According to r2SCAN+rVV10, Ba2LaN2 in R-3m has an area-weighted mean surface energy from the Wulff construction of 0.43 J/m^2, a surface area fraction of the dominant form on the equilibrium crystal shape of 39 %, a flatness of the equilibrium crystal shape of 1.21, an elongation of the Wulff shape of 1, an equilibrium morphology sphericity of 0.89 and a nanoparticle formation energy (size 5 nm) of -0.901 eV/atom.